DFT results

crystal  system  functional  remark  stable charge from the valence band maximum to the conduction band minimum of Si0.75Ge0.25 [e]
interstitial O near the interface of SiO2 on Si0.75Ge0.25(001) strained to Si  1.0 Å into the Si0.75Ge0.25 from interface 2, bonded to 2 Si at charge 0  TASK  one site in one model; shallow levels aren't counted  0.00